Simulation summary

Compound & Space group & Theory & Mean altermagnetic splitting in HSE06 [eV] \\
\hline
orthorhombic FeF$_2$ & Imma, no. 74 & a test of r2SCAN+U's magnetic order (no splitting calculated) & 0.000 \\